First-principles data

[rev-vdW-DF2] dissociation of adsorbed CH₃CH₂OH into adsorbed CH₂CH₂OH and H on PF₃-precovered Ru(0001) (2.9 PF₃ per nm²), 1.02 nm² cell (remark: this method missed its lab check on clean surfaces' barriers): activation barrier from the adsorbed reactant = 0.61 eV, reverse activation barrier from the separately adsorbed products = 0.79 eV, energy of the transition state less that on the clean surface, both relative to the gas = -0.16 eV